Simulation summary

LaMg₄In₂ (space group P4₂/mnm) by r²SCAN => magnetization M 0.00 μB/atom
Gd₂NiO₄ (space group I4/mmm) by r2SCAN+U+rVV10 => magnetization M 0.00 μB/atom